Relaxed structures from a DFT study of Sb on Al's site at the Al core of the 90° Shockley partial in AlSb (F-43m)

They can include metastable forms and reference structures, such as a clean host or a free molecule. Learned potentials proposed many of the starting structures, and made any amorphous part.

The defect in the dipole's cell (Al287Sb289, charge +1, net moment 1 μB), relaxed in r2SCAN:
576
Lattice="21.3824 -21.4636 0.0156 23.9224 21.4636 -0.0279 0 0 17.4789" pbc="T T T"
Sb 22.241 -18.335 0.013
Al 24.735 -17.426 0.017
Sb 24.629 -14.751 0.012
Sb 17.068 -14.747 0.009
Al 19.595 -13.851 0.014
Al 27.112 -13.806 0.005
Sb 11.958 -11.179 0.019
Sb 19.563 -11.168 0.011
Sb 27.089 -11.146 0.006
Al 22.09 -10.278 0.011
Sb 22.131 -7.598 0.014
Sb 29.624 -7.609 0.008
Al 9.371 -6.684 0.011
Al 17.096 -6.705 0.005
Al 24.656 -6.696 0.013
Al 32.137 -6.746 0.027
Sb 32.194 -4.074 0.029
Sb 9.27 -3.993 0.013
Sb 17.234 -4.023 -0.002
Sb 24.791 -4.018 0.015
Al 4.167 -3.122 0.013
Al 19.806 -3.132 0.01
Al 27.325 -3.111 0.014
Sb 20.175 -0.469 0.006
Al 1.224 0.457 0.024
Al 22.713 0.461 0.006
Sb 8.282 3.145 -0.006
Sb 23.036 3.126 0.008
Sb 38.584 3.082 0.004
Al 25.579 4.038 0.013
Al 41.104 4.035 -0.013
Al 18.159 4.092 0.01
Sb 18.204 6.742 0.008
Sb 25.694 6.714 0.008
Sb 33.327 6.652 0.025
Al 20.713 7.621 0.005
Al 28.233 7.598 0.014
Al 35.871 7.572 -0.003
Sb 13.212 10.268 -0.009
Sb 20.728 10.285 0.005
Sb 28.268 10.281 0.004
Al 15.727 11.114 0.017
Al 23.233 11.189 -0.002
Al 30.801 11.171 0.013
Sb 15.701 13.764 0.049
Sb 23.188 13.864 -0.01
Sb 30.771 13.861 -0.004
Al 18.187 14.675 -0.018
Al 25.698 14.76 -0.011
Sb 25.579 17.436 -0.022
Sb 3.779 -0.454 0.097
Al 8.604 0.472 0.087
Al 33.308 3.947 0.072
Al 34.721 -3.289 0.179
Al 15.327 0.722 0.28
Sb 35.259 -0.676 0.636
Sb 12.764 0.691 1.461
Sb 37.875 -0.669 1.927
Sb 13.325 -3.908 2.026
Al 13.255 -6.63 2.119
Al 42.792 0.475 2.149
Sb 11.945 3.355 2.067
Al 9.46 7.65 2.125
Sb 18.482 -18.322 2.191
Al 20.992 -17.417 2.199
Sb 20.869 -14.744 2.195
Sb 28.354 -14.706 2.178
Al 15.753 -13.891 2.195
Al 23.38 -13.848 2.196
Sb 15.751 -11.186 2.189
Sb 23.345 -11.174 2.193
Sb 30.827 -11.167 2.174
Al 18.292 -10.284 2.199
Al 25.852 -10.265 2.196
Al 33.343 -10.34 2.19
Al 10.693 -10.248 2.209
Sb 33.331 -7.696 2.202
Sb 18.337 -7.592 2.205
Sb 25.889 -7.595 2.195
Sb 10.701 -7.528 2.197
Al 20.883 -6.705 2.2
Al 28.403 -6.704 2.192
Sb 5.485 -3.999 2.205
Sb 21.022 -4.023 2.208
Sb 28.517 -4.03 2.198
Al 38.268 -3.306 2.171
Al 31.036 -3.153 2.223
Al 8.005 -3.051 2.236
Al 15.975 -3.108 2.163
Al 23.572 -3.111 2.198
Sb 31.373 -0.48 2.181
Sb 23.934 -0.446 2.187
Al 19.067 0.458 2.218
Al 26.511 0.459 2.15
Sb 4.597 3.122 2.186
Sb 19.305 3.126 2.199
Sb 26.847 3.127 2.184
Al 37.179 3.894 2.184
Al 21.825 4.035 2.196
Al 29.432 3.988 2.2
Al 7.043 4.104 2.156
Al 14.455 4.209 2.181
Sb 37.136 6.615 2.175
Sb 21.932 6.708 2.191
Sb 29.51 6.682 2.19
Sb 14.459 6.836 2.19
Al 16.986 7.627 2.198
Al 24.45 7.616 2.192
Al 32.065 7.554 2.226
Sb 16.979 10.275 2.208
Sb 24.485 10.294 2.186
Sb 32.09 10.265 2.197
Al 19.478 11.169 2.19
Al 27.007 11.192 2.186
Sb 19.431 13.833 2.184
Sb 26.978 13.875 2.178
Al 21.922 14.745 2.176
Al 29.501 14.779 2.183
Sb 21.801 17.416 2.161
Al 24.286 18.331 2.161
Sb 23.932 21.003 2.17
Al 35.84 -6.884 2.272
Sb 16.556 -0.476 2.279
Al 5.082 0.467 2.258
Sb 34.542 3.05 2.296
Sb 35.823 -4.25 2.365
Sb 7.69 -0.376 2.421
Al 33.866 0.453 2.574
Sb 12.852 -0.459 4.133
Al 38.903 0.446 4.226
Sb 14.507 -7.527 4.34
Al 12.117 -3.089 4.264
Sb 41.496 -0.459 4.273
Sb 15.576 3.145 4.341
Al 41.094 4.024 4.341
Sb 10.724 6.79 4.29
Sb 25.561 17.423 4.348
Al 20.545 18.337 4.339
Sb 22.25 -18.33 4.382
Al 24.744 -17.422 4.39
Sb 17.064 -14.759 4.375
Sb 24.626 -14.753 4.381
Al 19.593 -13.861 4.379
Al 27.119 -13.845 4.381
Sb 11.959 -11.192 4.386
Sb 19.566 -11.18 4.377
Sb 27.079 -11.182 4.378
Al 22.092 -10.285 4.378
Al 29.582 -10.303 4.365
Al 14.484 -10.243 4.364
Sb 29.584 -7.651 4.378
Sb 22.136 -7.607 4.378
Al 32.096 -6.833 4.385
Al 17.072 -6.671 4.385
Al 24.658 -6.696 4.379
Al 9.442 -6.568 4.39
Sb 32.119 -4.198 4.399
Sb 39.483 -4.1 4.394
Sb 17.174 -3.977 4.401
Sb 24.793 -4.023 4.378
Sb 9.45 -3.828 4.393
Al 4.14 -3.132 4.381
Al 19.77 -3.113 4.386
Al 27.321 -3.115 4.385
Sb 3.773 -0.46 4.381
Sb 27.65 -0.451 4.367
Al 30.197 0.414 4.405
Al 1.245 0.466 4.356
Al 15.363 0.476 4.447
Al 22.713 0.458 4.392
Sb 23.05 3.125 4.376
Sb 30.671 3.079 4.408
Sb 38.554 3.107 4.353
Sb 8.21 3.255 4.37
Al 18.091 4.031 4.381
Al 25.594 4.032 4.37
Al 10.682 4.14 4.368
Sb 33.325 6.628 4.434
Sb 18.18 6.697 4.382
Sb 25.708 6.715 4.369
Al 20.691 7.594 4.376
Al 28.247 7.61 4.369
Al 35.87 7.554 4.37
Al 13.219 7.662 4.382
Sb 13.208 10.303 4.377
Sb 20.717 10.262 4.37
Sb 28.291 10.302 4.365
Al 15.732 11.117 4.403
Al 23.222 11.175 4.37
Al 30.828 11.212 4.373
Sb 15.711 13.76 4.437
Sb 23.178 13.849 4.361
Sb 30.831 13.921 4.362
Al 18.184 14.697 4.378
Al 25.686 14.748 4.36
Al 34.583 -3.301 4.528
Sb 20.147 -0.449 4.456
Al 33.289 3.916 4.496
Al 8.795 0.669 4.693
Sb 34.243 -0.704 4.923
Al 11.129 0.696 5.824
Sb 15.767 -11.158 6.545
Sb 30.833 -11.173 6.544
Al 13.252 -6.614 6.543
Sb 13.312 -3.891 6.543
Sb 31.498 -0.563 6.496
Sb 37.955 -0.505 6.487
Al 42.773 0.46 6.466
Sb 11.926 3.178 6.473
Al 14.416 4.066 6.54
Sb 14.443 6.724 6.543
Al 9.476 7.636 6.504
Sb 19.441 13.805 6.549
Sb 26.966 13.855 6.542
Al 21.922 14.75 6.544
Al 29.488 14.753 6.542
Sb 21.804 17.427 6.528
Al 24.293 18.341 6.532
Sb 23.956 21.017 6.513
Sb 18.458 -18.334 6.557
Al 20.976 -17.431 6.566
Sb 20.859 -14.754 6.568
Sb 28.36 -14.708 6.576
Al 15.789 -13.851 6.559
Al 23.372 -13.858 6.569
Sb 23.335 -11.183 6.567
Al 18.305 -10.275 6.559
Al 25.843 -10.275 6.561
Al 33.34 -10.31 6.578
Al 10.693 -10.25 6.57
Sb 33.333 -7.664 6.584
Sb 18.347 -7.592 6.555
Sb 25.873 -7.607 6.567
Sb 10.704 -7.532 6.57
Al 35.841 -6.835 6.632
Al 20.889 -6.707 6.56
Al 28.386 -6.723 6.565
Sb 28.483 -4.061 6.574
Sb 5.46 -4.034 6.555
Sb 21.025 -4.031 6.557
Al 30.982 -3.16 6.557
Al 38.227 -3.186 6.561
Al 7.966 -3.069 6.571
Al 23.57 -3.118 6.559
Al 15.931 -3.046 6.604
Sb 23.924 -0.455 6.566
Al 4.884 0.457 6.606
Al 18.853 0.458 6.632
Al 26.453 0.473 6.55
Sb 4.589 3.131 6.564
Sb 19.285 3.113 6.567
Sb 26.824 3.137 6.563
Al 21.812 4.019 6.557
Al 29.393 4.026 6.564
Al 37.26 3.997 6.574
Al 7.048 4.099 6.589
Sb 21.928 6.696 6.558
Sb 29.493 6.71 6.563
Sb 37.187 6.688 6.553
Al 16.953 7.592 6.569
Al 24.449 7.601 6.554
Al 32.045 7.583 6.591
Sb 16.971 10.248 6.584
Sb 24.482 10.28 6.552
Sb 32.084 10.285 6.565
Al 19.474 11.143 6.556
Al 27.004 11.175 6.55
Sb 35.811 -4.19 6.69
Sb 7.374 -0.445 6.659
Sb 34.728 3.055 6.68
Sb 16.238 -0.374 6.797
Al 35.487 0.463 6.925
Sb 11.141 -0.442 8.306
Al 11.785 -3.045 8.629
Al 30.222 0.434 8.623
Al 39.173 0.448 8.622
Sb 17.068 -14.745 8.75
Al 27.117 -13.81 8.75
Sb 27.09 -11.149 8.747
Al 14.491 -10.272 8.733
Al 29.6 -10.275 8.73
Sb 14.535 -7.572 8.707
Sb 29.622 -7.613 8.745
Al 17.091 -6.699 8.742
Sb 39.482 -4.127 8.717
Sb 17.224 -4.019 8.74
Al 19.794 -3.13 8.746
Al 27.295 -3.11 8.743
Sb 20.17 -0.47 8.746
Sb 41.675 -0.469 8.697
Sb 27.653 -0.448 8.729
Al 22.698 0.461 8.733
Sb 8.302 3.128 8.729
Sb 23.036 3.125 8.747
Sb 30.665 3.094 8.734
Sb 38.585 3.086 8.747
Sb 15.649 3.268 8.744
Al 25.577 4.036 8.746
Al 41.104 4.038 8.728
Al 10.737 4.124 8.658
Sb 25.693 6.712 8.745
Sb 10.715 6.771 8.683
Al 13.22 7.621 8.724
Al 20.715 7.622 8.744
Al 28.23 7.599 8.75
Al 35.861 7.563 8.736
Sb 13.216 10.266 8.727
Sb 20.732 10.286 8.744
Sb 28.266 10.281 8.742
Al 23.236 11.189 8.736
Sb 23.19 13.864 8.729
Sb 30.769 13.856 8.735
Al 18.187 14.678 8.727
Al 25.699 14.76 8.728
Sb 25.582 17.436 8.717
Al 20.551 18.314 8.719
Sb 22.241 -18.336 8.753
Al 24.735 -17.427 8.761
Sb 24.632 -14.752 8.753
Al 19.595 -13.85 8.754
Sb 11.954 -11.185 8.759
Sb 19.56 -11.169 8.751
Al 22.087 -10.279 8.751
Sb 22.123 -7.601 8.753
Al 9.366 -6.68 8.757
Al 24.646 -6.699 8.75
Al 32.131 -6.742 8.764
Sb 32.179 -4.076 8.758
Sb 9.271 -3.998 8.759
Sb 24.77 -4.023 8.754
Al 4.169 -3.121 8.753
Sb 3.785 -0.453 8.836
Al 8.65 0.443 8.804
Al 1.232 0.457 8.764
Al 33.279 3.912 8.811
Al 18.143 4.092 8.751
Sb 33.32 6.627 8.766
Sb 18.212 6.742 8.751
Al 15.722 11.13 8.767
Al 30.799 11.168 8.752
Sb 15.695 13.784 8.804
Al 34.697 -3.28 8.922
Al 15.1 0.685 9.068
Sb 35.209 -0.666 9.403
Al 12.73 0.673 10.132
Sb 37.86 -0.658 10.655
Sb 13.321 -3.898 10.756
Sb 11.943 3.176 10.804
Sb 18.486 -18.321 10.931
Al 20.995 -17.417 10.939
Sb 20.871 -14.744 10.935
Sb 28.364 -14.72 10.916
Al 15.747 -13.894 10.934
Al 23.381 -13.85 10.935
Sb 15.745 -11.188 10.927
Sb 23.342 -11.176 10.932
Sb 30.828 -11.17 10.911
Al 18.286 -10.284 10.937
Al 25.85 -10.27 10.934
Al 33.347 -10.347 10.924
Al 10.691 -10.244 10.947
Sb 33.337 -7.705 10.928
Sb 18.328 -7.593 10.943
Sb 25.88 -7.6 10.932
Sb 10.705 -7.527 10.936
Al 20.873 -6.707 10.939
Al 28.394 -6.715 10.926
Al 13.256 -6.608 10.856
Sb 5.49 -3.998 10.944
Sb 21.004 -4.026 10.948
Sb 28.489 -4.041 10.925
Al 38.255 -3.293 10.915
Al 31.002 -3.166 10.939
Al 15.965 -3.072 10.901
Al 23.549 -3.115 10.937
Sb 31.288 -0.49 10.867
Sb 23.864 -0.446 10.941
Al 26.411 0.473 10.899
Al 42.813 0.479 10.895
Sb 4.603 3.119 10.925
Sb 19.307 3.118 10.933
Sb 26.827 3.132 10.931
Al 37.172 3.886 10.925
Al 21.819 4.031 10.935
Al 29.41 4.003 10.931
Al 7.057 4.084 10.885
Al 14.385 4.167 10.889
Sb 37.128 6.608 10.914
Sb 21.934 6.704 10.93
Sb 29.5 6.692 10.933
Sb 14.457 6.803 10.927
Al 9.469 7.647 10.864
Al 16.973 7.616 10.933
Al 24.449 7.615 10.93
Sb 16.98 10.267 10.945
Sb 24.486 10.293 10.924
Sb 32.09 10.264 10.935
Al 19.477 11.164 10.929
Al 27.007 11.193 10.925
Sb 19.434 13.829 10.924
Sb 26.979 13.875 10.917
Al 21.925 14.741 10.916
Al 29.502 14.781 10.921
Sb 21.807 17.413 10.903
Al 24.292 18.329 10.901
Sb 23.948 21.002 10.915
Al 35.832 -6.852 11.028
Al 8.011 -3.048 10.979
Sb 16.555 -0.452 10.991
Al 19.05 0.448 10.961
Al 5.099 0.465 10.994
Sb 34.525 3.024 11.045
Al 32.06 7.552 10.96
Sb 35.793 -4.203 11.134
Sb 7.705 -0.373 11.15
Al 33.754 0.443 11.339
Sb 12.776 -0.414 12.658
Al 38.912 0.45 12.942
Al 12.148 -3.012 12.993
Sb 41.502 -0.46 13.007
Al 30.093 0.453 13.022
Sb 15.563 3.121 13.047
Al 10.73 4.135 12.999
Sb 10.723 6.785 13.036
Sb 22.253 -18.332 13.122
Al 24.747 -17.426 13.125
Sb 17.064 -14.756 13.113
Sb 24.627 -14.757 13.12
Al 19.593 -13.86 13.117
Al 27.121 -13.855 13.112
Sb 11.957 -11.192 13.124
Sb 19.563 -11.179 13.115
Sb 27.075 -11.193 13.114
Al 22.089 -10.286 13.116
Al 29.578 -10.318 13.101
Al 14.483 -10.24 13.103
Sb 29.573 -7.669 13.112
Sb 22.13 -7.609 13.116
Sb 14.504 -7.526 13.076
Al 32.094 -6.886 13.113
Al 17.068 -6.668 13.125
Al 24.651 -6.701 13.116
Al 9.447 -6.557 13.124
Sb 32.082 -4.255 13.101
Sb 39.485 -4.099 13.126
Sb 17.166 -3.975 13.134
Sb 24.776 -4.027 13.115
Sb 9.476 -3.819 13.127
Al 4.145 -3.133 13.117
Al 19.76 -3.113 13.131
Al 27.301 -3.124 13.11
Sb 3.789 -0.46 13.123
Sb 27.58 -0.452 13.095
Al 15.266 0.444 13.124
Al 1.26 0.466 13.101
Sb 23.042 3.127 13.122
Sb 30.659 3.091 13.14
Sb 38.561 3.11 13.088
Sb 8.243 3.26 13.104
Al 18.07 4.017 13.103
Al 25.583 4.041 13.115
Al 41.1 4.028 13.078
Sb 18.178 6.685 13.113
Sb 25.704 6.722 13.113
Al 20.687 7.588 13.111
Al 28.242 7.618 13.112
Al 35.868 7.555 13.108
Al 13.215 7.658 13.101
Sb 13.21 10.3 13.114
Sb 20.717 10.257 13.108
Sb 28.291 10.308 13.107
Al 15.732 11.114 13.135
Al 23.222 11.172 13.109
Al 30.828 11.217 13.11
Sb 23.182 13.847 13.101
Sb 30.836 13.926 13.098
Al 18.188 14.697 13.115
Al 25.688 14.747 13.099
Sb 25.565 17.422 13.088
Al 20.549 18.336 13.076
Sb 20.137 -0.451 13.203
Al 22.692 0.462 13.159
Al 33.287 3.924 13.234
Sb 33.319 6.634 13.173
Sb 15.716 13.758 13.17
Al 34.508 -3.309 13.313
Al 8.799 0.668 13.433
Sb 33.999 -0.687 13.829
Al 11.191 0.692 14.46
Sb 31.366 -0.666 15.073
Sb 37.921 -0.508 15.182
Al 42.773 0.461 15.201
Sb 11.922 3.176 15.167
Al 14.405 4.07 15.22
Al 9.475 7.636 15.231
Sb 23.956 21.016 15.249
Sb 18.46 -18.333 15.295
Al 20.978 -17.431 15.304
Sb 20.858 -14.755 15.305
Sb 28.36 -14.708 15.315
Al 23.371 -13.861 15.305
Al 15.794 -13.846 15.298
Sb 15.768 -11.154 15.284
Sb 23.332 -11.187 15.305
Sb 30.832 -11.174 15.287
Al 10.693 -10.25 15.308
Al 18.307 -10.274 15.299
Al 25.839 -10.285 15.297
Al 33.34 -10.318 15.314
Sb 33.333 -7.673 15.325
Sb 18.349 -7.591 15.293
Sb 25.864 -7.618 15.303
Sb 10.704 -7.533 15.304
Al 28.378 -6.751 15.3
Al 20.891 -6.707 15.302
Al 13.252 -6.62 15.28
Sb 28.447 -4.088 15.303
Sb 5.461 -4.035 15.295
Sb 21.028 -4.031 15.298
Sb 13.308 -3.903 15.264
Al 30.965 -3.297 15.282
Al 38.223 -3.19 15.287
Al 7.97 -3.081 15.286
Al 15.922 -3.072 15.345
Al 23.575 -3.118 15.305
Sb 23.933 -0.454 15.319
Al 26.462 0.481 15.306
Sb 4.594 3.129 15.302
Sb 19.274 3.114 15.297
Sb 26.821 3.143 15.305
Al 21.806 4.022 15.301
Al 29.388 4.029 15.302
Al 37.276 4.008 15.309
Al 7.051 4.101 15.302
Sb 14.441 6.727 15.271
Sb 21.924 6.698 15.298
Sb 29.493 6.712 15.303
Sb 37.191 6.696 15.29
Al 16.955 7.585 15.294
Al 24.445 7.604 15.297
Al 32.044 7.591 15.329
Sb 16.973 10.239 15.314
Sb 24.481 10.282 15.293
Sb 32.083 10.291 15.302
Al 19.474 11.14 15.292
Al 27.004 11.176 15.292
Sb 19.443 13.803 15.285
Sb 26.968 13.856 15.283
Al 21.925 14.748 15.281
Al 29.49 14.751 15.278
Sb 21.807 17.425 15.264
Al 24.295 18.34 15.27
Al 35.843 -6.85 15.362
Sb 35.81 -4.202 15.422
Sb 7.387 -0.451 15.402
Al 4.89 0.455 15.353
Al 18.853 0.46 15.371
Sb 34.739 3.081 15.416
Sb 16.224 -0.392 15.468
Al 35.479 0.489 15.689
Sb 11.083 -0.478 16.983
Al 39.142 0.435 17.341
Al 10.707 4.132 17.311
Sb 14.539 -7.572 17.445
Sb 39.483 -4.128 17.444
Al 11.809 -3.099 17.371
Sb 27.773 -0.452 17.423
Sb 41.654 -0.468 17.421
Al 30.374 0.448 17.4
Sb 10.713 6.776 17.424
Al 14.496 -10.271 17.475
Al 29.6 -10.273 17.47
Sb 30.701 3.111 17.458
Sb 15.627 3.317 17.466
Al 13.222 7.623 17.452
Al 20.55 18.316 17.451
